YPt2Cu (space group P4/mmm) was studied in DFT (r2SCAN), where its mass density equals 13.50 g/cm^3, its average nearest-neighbor distance equals 2.844 Å, its unit-cell edge length a equals 4.134 Å, its c lattice constant equals 3.906 Å and its mean bond length between the Cu site and its 12 nearest neighbours equals 2.870 Å.
NbSnS2Se2 (space group P-6m2) was studied in TPSS, where its density of states within about 0.2 eV of the Fermi energy equals 0.595 states/eV per atom.
Nb2V3Fe (space group R-3m) (+3% biaxial strain in the (0001) plane, other dimensions held) was studied in SevenNet-l3i5 (machine-learned potential) (remark: without LO-TO splitting), where its ω_max(Γ) equals 334 cm⁻¹.
Hf2RuCu (space group P4/mmm) was studied in hybrid DFT (HSE06), where its computed bandgap energy equals 0.00 eV.
Lu2PtO2 (space group I4/mmm) was studied in SevenNet-l3i5 (machine-learned potential), where its lowest zone-centre optic mode frequency (negative when imaginary) equals 40.81 cm⁻¹.
Ga2Al3Bi5 (space group I-4m2) was studied in DFT-PBEsol, where its E_f equals 0.09 eV atom⁻¹.
Mn2CoGe (space group F-43m) (ε_biax = -1% in the (001) plane) was studied in DFT-PBEsol, where its lowest zone-centre optic mode frequency (negative when imaginary) equals 215.5 cm⁻¹.
InSc3N2As2 (space group P3m1) was studied in PET-MAD-S 1.6 (machine-learned potential), where its G_VRH equals 12.22 GPa, its E_Hill equals 34.94 GPa, its elastic stiffness coefficient c11 equals 101.4 GPa, its elastic stiffness coefficient c12 equals 64.86 GPa, its elastic stiffness coefficient c13 equals 68.33 GPa and its elastic stiffness coefficient c33 equals 163.7 GPa.
chalcopyrite AIS (space group I-42d) (+4.5% [100]/[001] shear strain) was studied in hybrid DFT (HSE06) (remark: without LO-TO splitting), where its ω_max(Γ) equals 331 cm⁻¹.
Cd4ZnSTe4 (space group R3m) (ε_biax = -1.5% in the (11-20) plane) was studied in r²SCAN0, where its average volume per atom equals 31.0 Å3/atom.
Within DFT (r2SCAN), SrIn2Se4 (space group I422) (in the CaIn2Se4 lattice) is found to have a lowest zone-centre optic mode frequency (negative when imaginary) of 47.09 cm⁻¹, an average electronic part of the relative permittivity of 6.354, a mean long-wavelength refractive index of 2.521 and a birefringence n∥ − n⊥ relative to the optic axis of 0.365.
Within r²SCAN+rVV10, ZnSc4As4S (space group R3m) is found to have an electron effective mass of 3.39 m0.